Q: What does r²SCAN give for V3CoB2 (space group Amm2)?
A: The magnetization M is 0.02 μ_B/atom.